First-principles data

When substitutional Ga complexed with substitutional In in diamond cubic Si (total magnetic moment 1 μB for q = -1 and 0 μB for q = -2) is calculated with HISS + one-dimensional multiphonon theory with HSE06 coupling (remark: the pair isn't bound at some charges; depends on where the coupling is taken; such values missed their lab check badly, and real capture can be far faster), the σ_n (direct multiphonon, 300 K, q = -1) is 1.4e-18 cm².
We ran HISS + one-dimensional multiphonon theory with HSE06 coupling on Sc incorporated on the Si sublattice complexed with a C monovacancy in 4H-SiC (P63mc, #186) (hk configuration, C(h) and Si(k) sites, total magnetic moment 0 μ_B for q = +1 and 1 μ_B for q = 0) (remark: other routes probably dominate; such values missed their lab check badly, and real capture can be far faster) and found that its σ_p (direct multiphonon, 300 K, q = 0) is 1.7e-21 cm².
We ran HISS + one-dimensional multiphonon theory with HSE06 coupling on Te incorporated on the O sublattice in zincite (ZnO) (spin-polarized, total moment 0 μB at charge state +4 and 1 μB at charge state +3, not the lowest-energy structure but a metastable one at charge state +3) (remark: the same atoms are lower as another defect; a lower electronic state was found; one charge is never the lowest (negative U); an unsure charge correction; one vibration describes it poorly; other routes probably dominate; such values missed their lab check badly, and real capture can be far faster) and found that its σ_n (direct multiphonon, 300 K, q = +4) is 8e-21 cm².
When N incorporated on the O sublattice in corundum (Al2O3) (total magnetic moment 0 μB for q = +3 and 1 μB for q = +2) is calculated with HISS + one-dimensional multiphonon theory with HSE06 coupling (remark: it has rearranged away from the named sites; a lower electronic state was found; from an extrapolated curve; other routes probably dominate; such values missed their lab check badly, and real capture can be far faster), the σ_n (direct multiphonon, 300 K, q = +3) is 9.3e-16 cm².
When an O monovacancy in rhombohedral LaAlO3 (R-3c, #167) (total magnetic moment 0 μB for q = +2 and 1 μB for q = +1) is calculated with HISS + one-dimensional multiphonon theory with HSE06 coupling (remark: other routes probably dominate; such values missed their lab check badly, and real capture can be far faster), the σ_n (direct multiphonon, 300 K, q = +2) is 9.8e-15 cm².
When a Si-on-N antisite complexed with the H interstitial in β-Si3N4 (on N bonded to 3 Si at 1.74 Å on average, magnetization 0 μB per cell at charge +2 and 1 μB per cell at charge +1, not the lowest-energy form at charge +2) is calculated with r²SCAN + one-dimensional multiphonon theory with HSE06 coupling (remark: one charge is never the lowest (negative U); the pair isn't bound at some charges; from an extrapolated curve; other routes probably dominate; depends on where the coupling is taken; such values missed their lab check badly, and real capture can be far faster), the σ_n (direct multiphonon, 300 K, q = +2) is 5.1e-23 cm².
We ran HSE06 + one-dimensional multiphonon theory on Ca incorporated on the Ga sublattice complexed with P incorporated on the N sublattice in wurtzite GaN (spin-polarized, total moment 1 μB at charge state +2 and 0 μB at charge state +1, not the lowest-energy structure but a metastable one at charge state +1) (remark: it has rearranged away from the named sites; one charge is never the lowest (negative U); from an extrapolated curve; such values missed their lab check badly, and real capture can be far faster) and found that its σ_p (direct multiphonon, 300 K, q = +1) is 1.2e-16 cm², its σ_p (direct multiphonon, 150 K, q = +1) is 3e-17 cm², its σ_p (direct multiphonon, 450 K, q = +1) is 2.2e-16 cm², its hole capture coefficient C_p at 300 K by direct multiphonon capture, initial charge state +1 is 1.2e-09 cm³/s and its apparent activation energy E_σ for hole capture at charge +1, from the cross-section near 300 K is 0.04 eV.
We ran r²SCAN + one-dimensional multiphonon theory with HSE06 coupling on Tc incorporated on the Zr sublattice in monoclinic ZrO2 (total magnetic moment 2 μB for q = -1 and 1 μB for q = -2) (remark: the spin is unsure; such values missed their lab check badly, and real capture can be far faster) and found that its σ_n (direct multiphonon, 300 K, q = -1) is 3.5e-18 cm².
We ran HISS + one-dimensional multiphonon theory with HSE06 coupling on Al incorporated on the Ti sublattice in rutile (TiO2) (total magnetic moment 1 μB for q = 0 and 0 μB for q = -1) (remark: depends on the cell's size; the host also self-traps holes; from an extrapolated curve; other routes probably dominate; such values missed their lab check badly, and real capture can be far faster) and found that its σ_p (direct multiphonon, 300 K, q = -1) is 6.6e-15 cm².
When Bi on Ge's site next to C on Ge's site in diamond-cubic Ge (Fd-3m) (net spin 1 μB at charge 0 and 0 μB at charge -1) is calculated with DD-r²SCAN + one-dimensional multiphonon theory with HSE06 coupling (remark: from an extrapolated curve; such values missed their lab check badly, and real capture can be far faster), the σ_n (direct multiphonon, 300 K, q = 0) is 4.9e-14 cm².
We ran HISS + one-dimensional multiphonon theory with HSE06 coupling on a Ga-on-As antisite in zincblende GaAs (F-43m, #216) (total magnetic moment 0 μB for q = 0 and 1 μB for q = -1) (remark: the spin is unsure; from an extrapolated curve; such values missed their lab check badly, and real capture can be far faster) and found that its σ_n (direct multiphonon, 300 K, q = 0) is 6.2e-18 cm².
We ran DD-r²SCAN + one-dimensional multiphonon theory with HSE06 coupling on Mg incorporated on the B sublattice in BN (F-43m, #216) (total magnetic moment 1 μB for q = 0 and 0 μB for q = -1) (remark: from an extrapolated curve; near or past the s-wave limit, so it only shows fast capture; such values missed their lab check badly, and real capture can be far faster) and found that its σ_p (direct multiphonon, 300 K, q = -1) is 1.5e-13 cm².
We ran DD-r²SCAN + one-dimensional multiphonon theory with HSE06 coupling on a Sc monovacancy in bixbyite Sc2O3 (Sc site type: 6 × O at mean 2.12 Å, spin polarization 0 μB at q = +1 and 1 μB at q = 0) (remark: the spin is unsure; may be a broken-symmetry spin state; the carrier changes its orbital on the way; from an extrapolated curve; near or past the s-wave limit, so it only shows fast capture; such values missed their lab check badly, and real capture can be far faster) and found that its σ_p (direct multiphonon, 300 K, q = 0) is 8.3e-15 cm².
When Ir incorporated on the In sublattice in bixbyite In2O3 (In site type: 6 × O at mean 2.18 Å, spin polarization 2 μB at q = +2 and 1 μB at q = +1) is calculated with DD-r²SCAN + one-dimensional multiphonon theory with HSE06 coupling (remark: the host also self-traps holes; from an extrapolated curve; the repulsion is overstated; depends on where the coupling is taken; such values missed their lab check badly, and real capture can be far faster), the σ_p (direct multiphonon, 300 K, q = +1) is 4.9e-23 cm².
We ran DD-r²SCAN + one-dimensional multiphonon theory with HSE06 coupling on Hf incorporated on the In sublattice complexed with a Ga monovacancy in InGaZnO4 (P2/m, #10) (ordered cation arrangement, In site with 6 O at 2.19 Å on average, magnetization 0 μB in charge state +2, 1 μB in charge state +1, metastable geometry in both charge states +2 and +1) (remark: the same atoms are lower as another defect; the spin is unsure; may be a broken-symmetry spin state; the carrier changes its orbital on the way; from an extrapolated curve; such values missed their lab check badly, and real capture can be far faster) and found that its σ_p (direct multiphonon, 300 K, q = +1) is 2e-18 cm².
When a hafnium–oxygen divacancy in m-HfO2 (O site type: 3 × Hf at mean 2.08 Å, spin polarization 1 μB at q = -1 and 0 μB at q = -2) is calculated with r²SCAN + one-dimensional multiphonon theory with HSE06 coupling (remark: one charge is never the lowest (negative U); the host also self-traps holes; from an extrapolated curve; near or past the s-wave limit, so it only shows fast capture; such values missed their lab check badly, and real capture can be far faster), the σ_p (direct multiphonon, 300 K, q = -2) is 1.3e-13 cm².
We ran r²SCAN + one-dimensional multiphonon theory with HSE06 coupling on Pd incorporated on the In sublattice in ZB InP (total magnetic moment 2 μB for q = -1 and 1 μB for q = -2) (remark: the spin is unsure; one charge would lose its carrier to a band; other routes probably dominate; such values missed their lab check badly, and real capture can be far faster) and found that its σ_n (direct multiphonon, 300 K, q = -1) is 2.4e-21 cm².
When a N self-interstitial in wurtzite AlN (total magnetic moment 1 μB for q = 0 and 0 μB for q = -1) is calculated with r²SCAN + one-dimensional multiphonon theory with HSE06 coupling (remark: other routes probably dominate; such values missed their lab check badly, and real capture can be far faster), the σ_p (direct multiphonon, 300 K, q = -1) is 2.4e-17 cm².
When Ag incorporated on the Sn sublattice in cassiterite (SnO2) (total magnetic moment 1 μB for q = 0 and 2 μB for q = -1) is calculated with HISS + one-dimensional multiphonon theory with HSE06 coupling (remark: from an extrapolated curve; other routes probably dominate; such values missed their lab check badly, and real capture can be far faster), the σ_p (direct multiphonon, 300 K, q = -1) is 2.2e-20 cm².
We ran HISS + one-dimensional multiphonon theory with HSE06 coupling on a vacancy of O next to interstitial H in alpha-quartz SiO2 (P3221) (net spin 0 μB at charge +3 and 1 μB at charge +2) (remark: one charge is never the lowest (negative U); the pair isn't bound at some charges; an unsure charge correction; the carrier changes its orbital on the way; from an extrapolated curve; other routes probably dominate; such values missed their lab check badly, and real capture can be far faster) and found that its σ_n (direct multiphonon, 300 K, q = +3) is 2.4e-17 cm².
We ran DD-r²SCAN + one-dimensional multiphonon theory with HSE06 coupling on substitutional Ge complexed with substitutional Mg in cubic diamond (C) (total magnetic moment 1 μB for q = -1 and 0 μB for q = -2) (remark: it has rearranged away from the named sites; the pair isn't bound at some charges; such values missed their lab check badly, and real capture can be far faster) and found that its σ_n (direct multiphonon, 300 K, q = -1) is 9.5e-19 cm².
When Si incorporated on the Hf sublattice complexed with an O monovacancy in HfZrO4 (Pc, #7) (on the O sublattice with 2 Hf and 1 Zr neighbours, average bond length 2.11 Å, total magnetization 1 μB for q = -1 and 0 μB for q = -2) is calculated with DD-r²SCAN + one-dimensional multiphonon theory with HSE06 coupling (remark: it has rearranged away from the named sites; a lower electronic state was found; such values missed their lab check badly, and real capture can be far faster), the σ_n (direct multiphonon, 300 K, q = -1) is 2e-16 cm².